Simulation summary

Task: estimate the DFT-r2SCAN result for Si substituting for Ga (next to 1 Ga, 1 S and 2 Te) in a sheet of Ga2TeS (1 in 16) (remark: doubtful).
Answer: substitution energy 1.63 eV